Crystal	Symmetry	System	Theory	Remark	Result
amorphous SiO₂ surface with 4.1 fluorine atoms per square nanometer	-	etch step (*O)2SiF2 + COF2(g) → (*O)SiF3 + *OCOF (COF2 breaking the Si-O back bond; once the site has reacted with 1 HF), central Si with r(Si–F) = 1.56, 1.57 Å and r(Si–O) = 1.60, 1.60 Å before reaction, scissile bond 1.60 Å, A_cell = 1.45 nm²	HSE06-D3(BJ)//r²SCAN+rVV10 with a CCSD(T) cluster correction	not checked against measurements; one patch of a glass that a learned potential made; one site of one small amorphous model; the surface is metastable, as it has a lower form	E_ads of the reactant (negative if bound) -0.36 eV; reaction energy from separated reactants to product -0.55 eV
CoSn	P6/mmm, hexagonal	CoSn prototype, fully relaxed shear in the (0001)[1̄21̄0] slip system	r²SCAN	run without spin, though a magnetic state lies lower at the highest stress	ρv² of the slowest elastic wave under 21% shear strain 17.0 GPa
H–Ge(111) (one H on each surface Ge)	-	ordered monolayer of the alkene C20H40 (Ge-H* + R-CH=CH2 → Ge-CH2CH2R*, R = octadecyl), coverage 3.61 molecules nm⁻², 1 per surface cell	rev-vdW-DF2	not checked against measurements	monolayer formation energy per molecule from the uncoated substrate and the vapor (negative values favorable) -2.81 eV; ΔE_rxn per unit area (vs uncoated surface + gas, negative if exothermic) -10.1 eV/nm²
bixbyite yttrium sesquioxide	-	N–Al complex (N_{O}–Al_{Y}), charge -1, on the Y site with 6 O at 2.25 to 2.33 Å, atom: N with 1 Al at 1.91 Å and 3 Y at 2.32 to 2.38 Å, part of the defect	r²SCAN	-	net Bader charge on N in the ground state -2.07 e
TaCl5 adsorbed on Al-terminated Al3Ta(110) precovered with 4.3 I per nm²	-	1.4 nm² cell	optB88-vdW//rev-vdW-DF2	a rough estimate, and no saddle; the path's top lies elsewhere	adlayer penetration energy, referenced to the gas-phase molecule 0.12 eV
aqueous Ti-O scission with HF₂⁻ as the etching species (Ti(OH)F₂-OTi(OH)₃ cluster for TiO₂)	-	explicit solvation by 3 further H2O, 1 mol dm⁻³ etchant, mechanism in which the metal first coordinates the new ligand	B3LYP-D4/C-PCM	this method missed its lab check; the metal has fewer neighbors than in many solids, so may react far more easily than its film; the metal may hold too few waters; ωB97M-V's barriers on metals are below measured ones; forms with a further bridge, which can be much lower, were left out	ΔG at 25 °C from the lower to the upper of the two points defining the ωB97M-V barrier 48.1 kJ/mol
ruthenium monosilicide (RuSi)	Pm3̄m, cubic	substitutional Al on the Si site	optB86b-vdW on r²SCAN geometries	not checked against measurements	solution energy of Al relative to bulk Al and bulk Si -0.66 eV
InN (hexagonal, P63mc) with 6.25% Sn occupancy on the In site (2.0×10²¹ cm⁻³)	-	neutral dopants on a regular lattice, r2SCAN cell of the dopant-free crystal	r²SCAN	not checked against measurements	mean normal strain (εxx + εyy + εzz)/3 on freeing the cell 0.131 %; strain along the c axis if the cell were allowed to relax 0.311 %; strain normal to the c axis if the cell were allowed to relax 0.041 %; Δa/a per unit doping concentration 0.66 Å3